Simulation summary

- ordered Sn₀.₁₈₇₅Si₀.₁₈₇₅Ge₀.₆₂₅ (Imm2, orthorhombic), Al atom occupying a Sn lattice site (next to 2 Ge and 2 Si), 1 in every 6 substituted: AM05+U theoretical gap between filled and empty levels 0.000 eV